Task: estimate the PBEsol ΔSCF on r2SCAN+rVV10 geometries result for a C atom (in a molecule with no bond to the surface; bonded to 3 H and N; one of 4 alike) of intact adsorbed Zr(NEtMe)4 on α-cristobalite SiO2(101) with 2.4 OSiMe3 and 2.4 OH per nm² (coverage 0.61 per nm²) (remark: not checked against measurements; one of several forms of this termination).
Answer: ΔE_B C 1s relative to Zr(NEtMe)4 in the gas phase, C with 3 H and N neighbours, averaged over 4 atoms -0.80 eV

Task: estimate the HSE06 ΔSCF on r2SCAN+rVV10 geometries result for a C atom (bonded to 3 H and C; one of 6 alike) of intact adsorbed SiH2(NHtBu)2 on fluorinated m-HfO2(-111) slab with 18.3 F atoms per nm² of surface (at a coverage of 0.76/nm²) (remark: not checked against measurements; the surface is metastable, as it has a lower form; a bond of the surface opens).
Answer: core-level C 1s binding-energy shift (relative to C bonded to 3 H and C in gaseous SiH2(NHtBu)2) -0.17 eV